β-phase Si3N4(0001) with surface group densities of 6.0 nm⁻² (NH2) and 6.0 nm⁻² (NH), reaction N-H* + Ni(iPr-amd)2 → N-Ni(iPr-amd)* + HiPr-amd (first ligand exchange; iPr-amd = N,N'-diisopropylacetamidinato), 1.50 nm² supercell
functional: ωB97M-V//r2SCAN+rVV10
remark: r2SCAN+rVV10 missed its lab check on barriers; a higher saddle may lie on the way; a spin crossing wasn't calculated
activation energy from the adsorbed state: 0.56 eV
transition-state energy relative to the separated reactants: -0.51 eV
Ea,rev (from adsorbed products): 0.20 eV

Si (Fd-3m), Tl on Si's site at the perfect screw dislocation, Burgers vector 1/2⟨110⟩, line along ⟨110⟩, core structure: glide set, reconstructed with a double period, one defect per 15.4 Å of line
functional: HSE06 on r2SCAN geometries
remark: the same calculation in r2SCAN missed its lab check
dislocation binding energy for a Fermi level 0.22 eV above the valence band maximum, positive if attractive: 0.87 eV
dislocation binding energy for a Fermi level 0.95 eV above the valence band maximum, positive if attractive: 0.56 eV